Task: estimate the transition-state theory on rev-vdW-DF2//r2SCAN+rVV10 (no better than guessing on published processes) result for the initial uptake of MoCl5 after the inhibitor 2,2,6,6-tetramethyl-3,5-heptanedione (enol) (100 Pa; a layer with a one-molecule gap in each cell wherever it stays) on bare W(110) against amorphous Si₃N₄ having 4.3 NH₂ and 4.3 NH sites per nm² (precursor at 10 Pa) (remark: this method missed its lab check on sticking probabilities; first steps on ideal surfaces, not a film's selectivity; one patch of a glass that a learned potential made; the limits are for a further step that takes 1 s or no time; the slab has a lower form; this approach missed its lab check on selectivity; uptake on Si3N4 may be too high; uptake on W(110) may be too high).
Answer: lower limit of the common logarithm of the W(110)-to-Si₃N₄ uptake-rate ratio at 550 °C 0.4 and maximum log10 ratio of uptake rates, W(110) over Si₃N₄, at 550 °C (upper bound) 1.4